Relaxed structures from a DFT study of these cases:
- an O vacancy with added H near the interface of Al2O3 on Ge(001)
- an O vacancy near the interface of Al2O3 on Ge(001)

They can include metastable forms and reference structures, such as a clean host or a free molecule. Learned potentials proposed many of the starting structures, and made any amorphous part.

A periodic cell (Al52Ge96H5O89, charge +1), relaxed in r2SCAN:
242
Lattice="11.3521 0 0 0 11.3521 0 0.9681 0.4424 29.8057" pbc="T T T"
O 8.514 8.733 0.079
Ge 5.007 10.56 0.405
Ge 2.047 1.951 0.507
Ge 4.389 4.222 0.48
Ge 7.469 1.405 0.689
Ge 10.566 4.856 0.709
Ge 1.051 6.515 0.807
Ge 7.445 7.43 0.826
Ge 9.869 9.695 0.877
Ge 3.33 0.292 1.872
Ge 5.952 2.907 1.909
Ge 0.26 3.005 1.893
Ge 3.05 5.708 1.952
Ge 5.798 8.774 1.959
Ge 8.821 5.822 2.086
Ge 0.214 8.438 2.071
Ge 8.741 11.383 2.19
Ge 1.727 10.086 3.204
Ge 4.438 7.223 3.319
Ge 10.253 1.52 3.373
Ge 1.722 4.266 3.446
Ge 7.311 4.377 3.358
Ge 4.605 1.562 3.485
Ge 7.297 9.964 3.53
Ge 10.155 7.193 3.61
Ge 3.044 8.639 4.748
Ge 0.32 0.085 4.757
Ge 8.762 2.929 4.767
Ge 5.893 5.809 4.765
Ge 5.938 0.088 4.896
Ge 3.115 2.895 4.883
Ge 0.274 5.698 4.855
Ge 8.727 8.6 4.954
Ge 10.177 4.304 6.237
Ge 4.51 4.373 6.232
Ge 1.658 7.19 6.223
Ge 4.474 10.004 6.226
Ge 10.203 10.052 6.237
Ge 1.691 1.458 6.259
Ge 7.371 1.517 6.261
Ge 7.305 7.15 6.282
Ge 11.585 2.874 7.639
Ge 8.751 5.715 7.647
Ge 3.077 5.763 7.647
Ge 11.574 8.582 7.649
Ge 5.912 2.93 7.65
Ge 5.885 8.592 7.65
Ge 3.083 11.39 7.673
Ge 8.778 11.442 7.678
Ge 4.495 1.475 9.08
Ge 10.184 1.494 9.095
Ge 1.657 4.294 9.056
Ge 7.334 4.325 9.068
Ge 10.157 7.133 9.078
Ge 4.49 7.173 9.059
Ge 1.643 9.986 9.062
Ge 7.31 10.004 9.078
Ge 3.045 8.553 10.447
Ge 3.041 2.852 10.509
Ge 8.719 2.889 10.471
Ge 11.586 5.683 10.487
Ge 5.917 5.761 10.451
Ge 8.711 8.546 10.48
Ge 5.901 11.426 10.531
Ge 11.61 11.421 10.476
Ge 4.516 4.314 11.818
Ge 10.165 9.994 11.813
Ge 7.337 1.51 11.945
Ge 10.141 4.249 11.905
Ge 1.68 7.113 11.871
Ge 7.287 7.139 11.947
Ge 4.395 9.977 11.883
Ge 1.627 1.423 12.003
Ge 11.582 8.565 13.18
Ge 5.884 2.974 13.317
Ge 3.122 5.675 13.26
Ge 8.728 5.658 13.315
Ge 5.794 8.586 13.301
Ge 8.793 11.383 13.269
Ge 11.474 2.795 13.403
Ge 3.035 11.322 13.44
Ge 1.665 4.268 14.626
Ge 10.159 7.209 14.58
Ge 7.194 10.118 14.598
Ge 4.535 1.484 14.713
Ge 4.467 7.088 14.773
Ge 7.425 4.212 14.856
Ge 1.434 9.858 14.856
Ge 10.079 1.301 14.969
H 1.545 1.336 15.646
Ge 8.581 8.613 15.838
Ge 2.645 2.423 15.885
Ge 11.69 5.857 15.867
Ge 6.363 0.577 16
Ge 6.358 6.064 16.028
Ge 2.777 8.273 16.141
Ge 8.212 2.281 16.211
Ge 10.987 10.754 16.501
O 7.555 7.333 16.62
O 1.429 7.044 16.85
H 10.969 5.181 17.044
O 9.329 9.645 17.175
H 5.923 0.264 17.42
O 3.619 9.084 17.417
O 6.254 3.291 17.529
O 2.72 2.603 17.603
O 5.966 6.01 17.811
O 8.737 2.322 17.976
O 6.557 9.28 18.137
O 11.695 10.878 18.07
Al 6.699 7.52 18.546
Al 5.67 4.475 18.631
Al 1.062 6.747 18.629
Al 4.822 9.252 18.632
Al 1.762 3.299 18.804
O 1.885 5.153 18.812
Al 7.061 2.392 18.888
Al 8.507 9.477 18.937
O 11.379 3.166 19.069
O 5.839 1.237 19.202
O 10.792 6.239 19.345
O 8.269 7.699 19.303
O 1.38 8.292 19.286
Al 11.827 9.76 19.449
Al 9.864 2.255 19.573
O 5.165 7.794 19.58
O 4.486 4.76 19.844
O 10.157 9.214 19.784
O 4.49 10.427 19.906
O 6.824 3.936 19.962
O 7.794 10.662 20.044
O 8.16 1.857 20.247
Al 11.102 4.659 20.175
Al 6.089 11.272 20.216
Al 9.847 7.503 20.332
O 2.521 3.149 20.376
Al 2.818 5 20.392
O 10.314 0.752 20.594
O 9.686 3.794 20.713
O 1.42 10.747 20.703
O 3.057 6.622 21.138
Al 3.164 10.543 21.099
Al 5.671 4.459 21.289
O 1.069 5.093 21.27
Al 4.618 7.601 21.285
Al 8.582 0.356 21.365
Al 8.221 3.185 21.479
Al 11.669 0.479 21.685
O 5.705 6.19 21.687
O 11.191 7.473 21.722
O 8.804 7.011 21.786
Al 1.446 6.724 21.924
O 3.494 0.71 22.036
Al 2.758 2.446 21.971
O 3.561 9.056 22.013
O 6.295 11.537 21.983
O 4.567 3.361 22.149
O 6.286 8.554 22.119
Al 7.116 7.016 22.316
O 0.999 1.934 22.365
O 7.214 4.256 22.431
O 8.684 1.768 22.528
O 8.541 10.383 22.691
Al 4.955 0.641 23.081
Al 10.056 7.143 23.059
Al 6.801 9.906 23.139
O 11.303 10.919 23.17
O 2.584 3.29 23.584
O 1.717 6.767 23.597
Al 3.877 9.115 23.78
Al 4.304 3.496 23.912
O 5.146 10.416 23.879
O 7.443 6.475 23.973
Al 9.789 10.29 24.011
Al 0.892 2.715 24.102
Al 8.843 1.886 24.241
Al 7.129 4.622 24.179
O 10.392 5.81 24.215
O 10.005 8.484 24.187
O 4.852 1.853 24.345
O 10.293 2.91 24.427
O 4.463 7.634 24.376
O 7.376 2.8 24.639
O 5.319 4.824 24.574
Al 1.064 10.943 24.592
Al 12.135 5.956 24.723
O 2.605 10.048 24.656
O 7.163 9.149 24.85
O 9.026 11.632 24.99
O 1.319 1.258 25.097
O 0.846 4.274 25.209
Al 9.957 4.42 25.407
Al 7.665 7.499 25.398
Al 4.902 6.394 25.462
O 11.203 10.097 25.585
O 8.177 4.748 25.725
Al 10.726 8.276 25.955
Al 5.184 1.488 26.093
O 12.023 6.999 26.148
O 6.588 0.401 26.203
Al 6.439 9.996 26.296
Al 7.312 3.272 26.396
O 9.065 7.654 26.43
Al 3.258 10.162 26.389
O 3.731 0.594 26.484
O 6.348 6.918 26.481
O 2.767 3.118 26.658
O 3.769 5.905 26.727
Al 8.401 11.716 26.748
Al 2.137 1.459 26.815
O 5.644 3.014 26.847
O 8.487 2.172 27.016
Al 0.914 3.857 26.987
O 2.769 8.518 26.974
O 4.893 9.608 26.964
O 10.451 4.061 27.071
O 1.694 10.972 27.238
Al 2.143 6.847 27.281
O 7.938 9.982 27.334
O 11.948 2.191 27.536
Al 11.267 10.592 27.451
O 9.997 0.416 27.579
Al 3.48 4.362 27.617
O 10.728 8.926 27.668
Al 10.146 2.293 27.807
O 1.786 5.104 27.884
Al 8.995 8.68 27.97
Al 6.391 6.829 28.288
Al 3.877 8.614 28.456
H 5.547 10.524 28.85
O 6.226 5.188 28.872
O 7.998 7.455 28.895
O 2.627 1.352 28.959
O 2.533 7.342 28.984
Al 2.13 11.033 29.009
H 10.948 5.041 29.142
O 5.244 7.788 29.088
O 11.766 10.807 29.325
O 3.949 3.764 29.367
O 9.64 2.589 29.489
O 3.3 9.924 29.475
O 7.314 0.732 29.658

A periodic cell (Al52Ge96H5O89, charge +1), relaxed in r2SCAN:
242
Lattice="11.3521 0 0 0 11.3521 0 0.9681 0.4424 29.8057" pbc="T T T"
O 8.529 8.733 0.079
Ge 5.005 10.582 0.392
Ge 2.049 1.959 0.514
Ge 4.395 4.233 0.492
Ge 7.467 1.422 0.677
Ge 10.568 4.878 0.708
Ge 1.057 6.531 0.812
Ge 7.45 7.44 0.832
Ge 9.878 9.702 0.881
Ge 3.334 0.309 1.876
Ge 5.957 2.921 1.913
Ge 0.258 3.024 1.89
Ge 5.796 8.794 1.945
Ge 3.051 5.724 1.959
Ge 8.824 5.838 2.092
Ge 0.218 8.452 2.08
Ge 8.743 0.05 2.177
Ge 1.723 10.11 3.207
Ge 4.434 7.252 3.316
Ge 10.244 1.546 3.371
Ge 1.714 4.288 3.449
Ge 7.307 4.4 3.361
Ge 4.601 1.586 3.488
Ge 7.29 9.991 3.52
Ge 10.151 7.214 3.615
Ge 3.039 8.666 4.749
Ge 0.312 0.113 4.755
Ge 8.753 2.956 4.771
Ge 5.887 5.838 4.762
Ge 5.933 0.111 4.895
Ge 3.108 2.92 4.884
Ge 0.267 5.722 4.86
Ge 8.719 8.629 4.948
Ge 10.163 4.337 6.241
Ge 4.498 4.406 6.228
Ge 1.647 7.222 6.223
Ge 4.463 10.035 6.228
Ge 10.19 10.085 6.234
Ge 1.677 1.489 6.259
Ge 7.357 1.547 6.261
Ge 7.294 7.184 6.278
Ge 11.569 2.907 7.639
Ge 5.895 2.965 7.648
Ge 3.065 5.796 7.644
Ge 8.737 5.756 7.649
Ge 5.875 8.625 7.65
Ge 11.561 8.618 7.646
Ge 8.765 0.125 7.675
Ge 3.067 11.424 7.675
Ge 1.637 4.334 9.049
Ge 4.471 1.518 9.079
Ge 10.164 1.532 9.094
Ge 7.316 4.364 9.063
Ge 4.473 7.21 9.055
Ge 10.139 7.182 9.082
Ge 1.621 10.026 9.065
Ge 7.295 10.045 9.075
Ge 5.899 5.8 10.446
Ge 3.027 8.591 10.442
Ge 3.005 2.889 10.508
Ge 8.701 2.932 10.469
Ge 11.569 5.728 10.481
Ge 8.7 8.605 10.49
Ge 5.883 11.47 10.522
Ge 11.583 11.462 10.481
Ge 4.481 4.358 11.802
Ge 10.139 10.059 11.847
Ge 7.317 1.551 11.939
Ge 10.132 4.289 11.897
Ge 1.653 7.163 11.868
Ge 7.265 7.191 11.934
Ge 4.373 10.026 11.869
Ge 1.581 1.472 12.012
Ge 11.573 8.624 13.193
Ge 5.848 3.012 13.286
Ge 3.092 5.721 13.25
Ge 8.731 5.726 13.286
Ge 5.774 8.642 13.287
Ge 8.778 11.473 13.313
Ge 11.408 2.823 13.433
Ge 2.995 11.357 13.422
Ge 1.627 4.316 14.606
Ge 10.143 7.265 14.585
Ge 7.172 10.166 14.595
Ge 4.493 1.518 14.679
Ge 4.415 7.171 14.748
Ge 7.39 4.292 14.779
Ge 1.392 9.942 14.878
Ge 9.924 1.46 15.086
H 1.502 1.397 15.67
Ge 8.563 8.668 15.843
Ge 2.617 2.477 15.859
Ge 11.672 5.904 15.866
Ge 6.276 0.581 16.008
Ge 6.315 6.144 15.953
Ge 2.749 8.344 16.151
Ge 7.938 2.449 16.388
Ge 10.937 10.853 16.528
O 7.534 7.368 16.602
O 1.426 7.076 16.854
H 10.954 5.228 17.046
O 9.313 9.671 17.192
O 3.639 9.095 17.433
H 5.737 11.543 17.369
O 6.423 3.252 17.506
O 2.77 2.66 17.578
O 5.956 6.004 17.743
O 8.745 2.319 18.088
O 6.592 9.289 18.147
O 11.707 10.875 18.075
Al 6.723 7.509 18.511
Al 5.713 4.473 18.569
Al 1.078 6.753 18.629
Al 4.858 9.258 18.636
Al 1.79 3.304 18.795
O 1.898 5.159 18.817
Al 8.505 9.482 18.942
Al 7.132 2.427 19.044
O 11.406 3.168 19.076
O 5.855 1.329 19.297
O 8.285 7.691 19.295
O 1.393 8.291 19.304
O 10.815 6.228 19.357
Al 11.837 9.762 19.454
Al 9.898 2.258 19.615
O 5.199 7.785 19.564
O 4.515 4.734 19.785
O 10.165 9.213 19.79
O 6.863 4.029 19.874
O 4.531 10.44 19.909
O 7.816 10.697 20.042
Al 11.166 4.659 20.192
Al 6.112 11.308 20.236
Al 9.87 7.499 20.327
O 8.185 1.904 20.406
O 2.551 3.142 20.366
Al 2.866 4.996 20.381
O 10.337 0.739 20.6
O 1.446 10.746 20.709
O 9.793 3.772 20.81
O 3.116 6.613 21.136
Al 3.193 10.536 21.098
Al 5.741 4.439 21.237
O 1.131 5.096 21.281
Al 4.673 7.589 21.277
Al 8.611 0.327 21.41
Al 11.693 0.473 21.696
Al 8.427 3.126 21.694
O 5.761 6.164 21.662
O 11.233 7.469 21.716
O 8.846 7.007 21.788
Al 1.499 6.734 21.916
O 3.537 0.703 22.035
Al 2.796 2.437 21.958
O 3.594 9.048 22.007
O 6.348 11.526 22.011
O 4.626 3.365 22.124
O 6.31 8.531 22.118
Al 7.159 7 22.306
O 1.036 1.927 22.37
O 7.289 4.223 22.421
O 8.843 1.674 22.642
O 8.571 10.334 22.701
Al 4.99 0.622 23.092
Al 10.106 7.136 23.055
Al 6.826 9.878 23.15
O 11.333 10.907 23.18
O 2.639 3.277 23.573
O 1.752 6.785 23.594
Al 3.899 9.096 23.779
Al 4.36 3.486 23.886
O 5.173 10.394 23.883
O 7.477 6.46 23.965
Al 9.824 10.263 24.017
Al 0.948 2.711 24.109
Al 7.165 4.614 24.172
O 10.436 5.797 24.21
O 10.049 8.465 24.196
O 4.896 1.844 24.346
Al 8.909 1.849 24.36
O 4.492 7.617 24.375
O 10.342 2.909 24.466
O 7.421 2.791 24.623
O 5.361 4.811 24.571
Al 1.096 10.934 24.6
Al 0.83 5.952 24.716
O 2.636 10.038 24.658
O 7.188 9.125 24.857
O 9.065 11.568 25.034
O 1.361 1.25 25.101
O 0.909 4.273 25.207
Al 9.992 4.43 25.416
Al 7.698 7.476 25.401
Al 4.931 6.379 25.464
O 11.246 10.082 25.6
O 8.209 4.744 25.722
Al 10.762 8.264 25.963
Al 5.223 1.474 26.097
O 12.056 6.988 26.147
O 6.622 11.732 26.214
Al 6.465 9.973 26.301
Al 7.351 3.263 26.382
O 9.098 7.636 26.433
Al 3.286 10.156 26.39
O 3.765 0.587 26.487
O 6.377 6.902 26.482
O 2.799 3.114 26.682
O 3.793 5.899 26.73
Al 2.171 1.453 26.827
Al 8.432 11.674 26.777
O 8.561 2.151 26.926
O 5.701 2.989 26.854
Al 0.947 3.855 26.987
O 2.791 8.516 26.979
O 4.917 9.596 26.966
O 10.489 4.073 27.076
O 1.726 10.968 27.247
Al 2.167 6.846 27.286
O 7.958 9.952 27.35
O 11.97 2.185 27.527
Al 11.297 10.578 27.464
Al 3.494 4.37 27.636
O 10.019 11.748 27.619
O 10.757 8.91 27.677
Al 10.177 2.287 27.799
O 1.807 5.105 27.893
Al 9.025 8.656 27.978
Al 6.414 6.822 28.291
Al 3.902 8.61 28.46
H 5.545 10.556 28.834
O 6.226 5.184 28.873
O 8.023 7.437 28.901
O 2.643 1.352 28.965
O 2.557 7.341 28.988
Al 2.159 11.029 29.019
H 10.952 5.066 29.138
O 5.273 7.791 29.089
O 11.797 10.795 29.333
O 3.959 3.769 29.378
O 9.612 2.615 29.452
O 3.33 9.92 29.482
O 7.313 0.754 29.638

A periodic cell (Al52Ge96H5O89, charge +1), relaxed in r2SCAN:
242
Lattice="11.3521 0 0 0 11.3521 0 0.9681 0.4424 29.8057" pbc="T T T"
O 8.531 8.694 0.076
Ge 5.009 10.562 0.418
Ge 2.045 1.949 0.517
Ge 4.379 4.21 0.492
Ge 7.448 1.419 0.653
Ge 10.585 4.872 0.738
Ge 1.067 6.533 0.81
Ge 7.45 7.416 0.852
Ge 9.873 9.685 0.871
Ge 3.349 0.315 1.887
Ge 5.967 2.922 1.916
Ge 0.295 3.031 1.921
Ge 3.074 5.74 1.95
Ge 5.831 8.8 1.976
Ge 8.769 0.069 2.147
Ge 8.848 5.84 2.119
Ge 0.24 8.464 2.071
Ge 1.755 10.113 3.21
Ge 4.467 7.252 3.327
Ge 10.278 1.543 3.372
Ge 7.336 4.394 3.371
Ge 4.634 1.589 3.498
Ge 1.765 4.307 3.459
Ge 7.343 10.014 3.521
Ge 10.192 7.229 3.625
Ge 0.363 0.128 4.759
Ge 8.806 2.964 4.776
Ge 5.936 5.852 4.772
Ge 3.086 8.681 4.755
Ge 5.992 0.132 4.9
Ge 3.17 2.951 4.898
Ge 0.324 5.747 4.867
Ge 8.777 8.662 4.958
Ge 10.229 4.353 6.239
Ge 1.709 7.242 6.237
Ge 4.529 10.052 6.223
Ge 10.263 10.107 6.248
Ge 1.738 1.516 6.257
Ge 7.426 1.561 6.273
Ge 4.571 4.429 6.256
Ge 7.351 7.211 6.28
Ge 0.301 2.945 7.649
Ge 8.818 5.791 7.637
Ge 3.158 0.115 7.659
Ge 8.854 0.157 7.691
Ge 5.996 2.998 7.668
Ge 3.142 5.834 7.666
Ge 0.287 8.646 7.664
Ge 5.941 8.657 7.66
Ge 1.73 10.07 9.046
Ge 4.568 1.55 9.078
Ge 10.26 1.576 9.111
Ge 1.726 4.371 9.072
Ge 7.435 4.403 9.079
Ge 4.551 7.249 9.086
Ge 10.22 7.2 9.087
Ge 7.389 10.07 9.072
Ge 6.018 0.177 10.512
Ge 3.131 2.939 10.513
Ge 8.849 3.012 10.512
Ge 6.008 5.833 10.451
Ge 11.661 5.774 10.507
Ge 8.78 8.619 10.49
Ge 3.117 8.665 10.467
Ge 0.363 11.506 10.463
Ge 4.612 4.398 11.829
Ge 10.255 10.087 11.776
Ge 7.447 1.627 11.941
Ge 1.715 7.246 11.882
Ge 4.534 10.09 11.853
Ge 1.721 1.527 11.998
Ge 10.286 4.35 12
Ge 7.366 7.195 11.966
Ge 8.981 0.201 13.217
Ge 3.212 5.822 13.203
Ge 11.603 8.686 13.225
Ge 5.891 8.677 13.291
Ge 6.002 3.077 13.351
Ge 8.825 5.766 13.387
Ge 3.152 11.415 13.378
Ge 11.614 2.849 13.509
Ge 7.386 10.229 14.426
Ge 1.835 4.429 14.636
Ge 4.637 1.54 14.702
Ge 10.157 7.369 14.699
Ge 1.576 10.048 14.741
Ge 4.514 7.198 14.765
Ge 10.362 1.226 15.045
Ge 7.527 4.311 14.952
Ge 11.719 5.933 15.844
Ge 6.492 0.573 15.899
Ge 3.479 3.218 16.032
Ge 8.575 8.843 15.975
Ge 6.365 6.221 16.088
Ge 2.705 8.328 16.055
Ge 8.402 2.222 16.2
Ge 0.848 11.481 16.623
O 7.318 7.697 16.676
O 1.401 7.125 16.879
O 4.693 4.08 16.955
H 11.036 5.161 16.988
H 6.094 11.12 17.1
H 1.93 1.695 17.151
O 8.989 9.821 17.349
O 3.377 9.102 17.436
O 2.422 2.567 17.459
O 6.031 6.156 17.886
O 11.832 10.349 17.904
O 8.652 2.401 18.059
Al 5.273 4.683 18.47
O 6.145 9.558 18.454
Al 1.045 6.756 18.631
Al 6.611 7.779 18.589
O 5.92 1.164 18.843
Al 1.645 3.376 18.809
O 1.867 5.169 18.812
Al 4.426 9.187 18.757
Al 7.116 2.32 19.048
O 11.27 3.31 19.006
Al 8.749 9.599 19.051
O 10.729 6.278 19.319
O 8.192 7.889 19.374
O 6.529 3.905 19.486
Al 11.937 9.648 19.477
Al 9.843 2.301 19.591
O 4.981 7.759 19.622
O 1.476 8.132 19.562
Al 6.047 11.046 19.743
O 4.319 4.774 19.87
O 10.267 9.192 19.877
O 4.244 10.522 19.871
O 7.848 10.734 20.015
Al 11.032 4.728 20.183
Al 9.806 7.511 20.349
O 10.441 0.863 20.374
O 8.101 1.956 20.44
O 2.407 3.123 20.361
Al 2.705 5 20.479
O 1.367 10.706 20.748
O 9.728 3.79 20.845
Al 5.646 4.344 21.109
Al 3.082 10.53 21.169
O 1.005 5.164 21.259
O 3.066 6.54 21.305
Al 4.594 7.506 21.346
Al 8.056 11.668 21.534
Al 11.561 0.48 21.626
O 5.728 6.058 21.583
O 11.117 7.49 21.733
O 6.218 11.668 21.655
Al 8.466 3.058 21.785
O 8.788 6.915 21.762
Al 2.7 2.374 21.939
Al 1.408 6.838 21.888
O 3.51 9.015 22.019
O 3.428 0.683 22.072
O 4.589 3.252 22.053
O 6.221 8.392 22.144
Al 7.107 6.871 22.248
O 7.224 4.16 22.3
O 0.949 1.897 22.369
O 8.773 1.553 22.671
O 8.31 10.283 22.767
Al 5.006 0.626 22.919
Al 10.021 7.104 23.06
O 11.205 10.893 23.132
Al 6.729 9.604 23.305
O 2.595 3.256 23.527
O 1.6 6.873 23.583
O 5.167 10.384 23.741
Al 4.326 3.416 23.818
Al 3.831 9.089 23.768
O 7.421 6.394 23.927
Al 9.714 10.233 23.956
Al 0.893 2.69 24.073
Al 7.088 4.562 24.091
O 10.363 5.775 24.203
O 9.921 8.447 24.186
O 4.898 1.78 24.265
Al 8.865 1.797 24.412
O 10.272 2.898 24.401
O 4.442 7.608 24.369
O 7.373 2.777 24.541
O 5.294 4.769 24.505
Al 1.017 10.915 24.538
O 2.586 10.044 24.63
Al 12.117 5.944 24.694
O 7.079 8.974 24.958
O 9.021 11.495 25.029
O 1.293 1.227 25.064
O 0.86 4.254 25.159
Al 9.93 4.406 25.377
Al 4.866 6.335 25.439
Al 7.665 7.321 25.436
O 11.227 10.037 25.575
O 8.142 4.724 25.67
Al 10.709 8.246 25.947
Al 5.198 1.407 26.023
O 11.986 6.954 26.14
O 6.587 11.65 26.198
Al 7.307 3.235 26.318
O 3.719 0.571 26.437
O 9.063 7.57 26.449
Al 6.424 9.897 26.383
Al 3.208 10.143 26.377
O 6.32 6.79 26.486
O 8.563 2.106 26.748
O 2.744 3.102 26.661
O 3.719 5.87 26.697
Al 2.126 1.436 26.779
O 5.682 2.913 26.791
Al 8.394 11.61 26.761
Al 0.893 3.837 26.948
O 10.435 4.045 27.025
O 2.714 8.499 26.955
O 4.838 9.57 26.961
O 1.688 10.969 27.232
Al 2.1 6.83 27.27
O 7.928 9.903 27.382
Al 11.265 10.554 27.443
O 11.922 2.162 27.48
Al 3.411 4.361 27.635
O 9.974 11.721 27.601
Al 10.133 2.259 27.737
O 10.717 8.89 27.655
O 1.733 5.086 27.873
Al 9.004 8.605 27.996
Al 6.385 6.773 28.3
Al 3.855 8.587 28.431
O 6.218 5.137 28.872
O 7.992 7.401 28.922
H 5.52 10.511 28.879
O 2.599 1.351 28.973
O 2.537 7.305 28.967
O 5.236 7.767 29.045
Al 2.127 11.027 29.007
H 10.956 5.037 29.178
O 11.764 10.772 29.303
O 9.508 2.622 29.35
O 3.928 3.768 29.361
O 3.287 9.9 29.451
O 7.3 0.735 29.626
